Computed values

Within DFT (r2SCAN), ordered In0.75Ga0.25N (Cm) is found to have a volumetric mass density of 6.74 g/cm3, an E_hull (compound itself excluded from the hull) of 47 meV per atom and a cohesive energy of the solid of 3.84 eV per atom. GaTm3N (Pm-3m) was studied in DFT (r2SCAN), where its volumetric mass density equals 9.91 g/cm3, its E_hull (compound itself excluded from the hull) equals -5 meV per atom and its density of states at the Fermi level equals 0.34 per eV per atom. Within DFT (r2SCAN), ScSnH (Pnma) is found to have a volumetric mass density of 5.34 g/cm3, an E_hull (compound itself excluded from the hull) of 159 meV per atom, a cohesive energy of the solid of 3.66 eV per atom and a density of states at the Fermi level of 0.25 per eV per atom. Within r2SCAN+rVV10, chalcopyrite cadmium tin arsenide is found to have a volumetric mass density of 5.65 g/cm3, an E_hull (compound itself excluded from the hull) of -52 meV per atom and a cohesive energy of the solid of 2.90 eV per atom. In the lab, it shows a density of 5.72 g/cm³ (chalcopyrite). Os2CeSi2 (I4/mmm) (spin-unpolarized) was studied in DFT (r2SCAN), where its volumetric mass density equals 11.23 g/cm3, its cohesive energy of the solid equals 6.67 eV per atom and its density of states at the Fermi level equals 0.954 per eV per atom. LiCaN (Pnma) was studied in DFT (r2SCAN), where its volumetric mass density equals 2.39 g/cm3, its E_hull (compound itself excluded from the hull) equals -37 meV per atom and its cohesive energy of the solid equals 3.59 eV per atom. CdRe2Ti3 (P4/mmm) was studied in rev-vdW-DF2, where its volumetric mass density equals 10.76 g/cm3, its E_hull (compound itself excluded from the hull) equals 3 meV per atom and its density of states at the Fermi level equals 0.80 per eV per atom. ordered ZnSe0.2S0.8 (I-4m2) was studied in DFT (r2SCAN), where its volumetric mass density equals 4.39 g/cm3, its E_hull (compound itself excluded from the hull) equals 6 meV per atom and its cohesive energy of the solid equals 3.11 eV per atom.